WMoGe2Si2 (space group Cmmm), +0.75% shear strain between [100] and [010] by PET-OMAD-S (machine-learned potential) -> energy relative to the unstrained cell 0.342 meV/atom, shear stress 1.073 GPa
TiVO4, atomically thin sheet, +1.5% uniaxial strain in its plane, at right angles to a shortest lattice vector by CHGNet 0.3.0 (machine-learned potential) -> energy relative to the unstrained cell 1.402 meV/atom, uniaxial stress, positive in tension 1.133 N/m
anatase TiO2, -3% biaxial strain in the (110) plane by RPBE -> energy relative to the unstrained cell 14.10 meV/atom, mean in-plane stress, positive in tension -6.383 GPa
CoCu2 (space group I4/mmm), +2.4% shear strain between [001] and [100] by PET-OMat-S (machine-learned potential) -> energy relative to the unstrained cell 1.813 meV/atom, shear stress 2.106 GPa
PtSe2, atomically thin sheet, +1.5% biaxial strain in its plane by PBEsol+SOC -> energy relative to the unstrained cell 5.124 meV/atom, mean in-plane stress, positive in tension 1.372 N/m
Ge3Si3N8 (space group R3), +2.25% biaxial strain in the (0001) plane by PET-OMat-S (machine-learned potential) -> energy relative to the unstrained cell 16.07 meV/atom, mean in-plane stress, positive in tension 10.45 GPa
In3GaSe4 (space group Cmmm), +3% uniaxial strain along [001], other dimensions held by DFT-PBEsol (remark: doubtful) -> energy relative to the unstrained cell 5.162 meV/atom
Hf3TiN4 (space group C2/m), +1.5% biaxial strain in the (010) plane by PET-OMat-S (machine-learned potential) -> energy relative to the unstrained cell 7.120 meV/atom, mean in-plane stress, positive in tension 6.684 GPa
FePtPdNi (space group Pmmm), -0.75% biaxial strain in the (010) plane by EAM (force field) -> energy relative to the unstrained cell 0.834 meV/atom, mean in-plane stress, positive in tension -1.400 GPa
Sn2Ge3 (space group R-3m), -1.6% biaxial strain in the (0001) plane by PET-OMat-S (machine-learned potential) -> energy relative to the unstrained cell 5.106 meV/atom, mean in-plane stress, positive in tension -1.806 GPa
AuIn3 (space group C2/m), -1.5% biaxial strain in the (001) plane by PET-MAD-S 1.6 (machine-learned potential) (remark: doubtful: it relaxed to a cell whose proportions differ from the given one's by over 8%) -> energy relative to the unstrained cell 0.861 meV/atom, mean in-plane stress, positive in tension -0.406 GPa
GeBiInTe4, atomically thin sheet, +1% biaxial strain in its plane by DFT-PBE -> energy relative to the unstrained cell 1.263 meV/atom, mean in-plane stress, positive in tension 0.933 N/m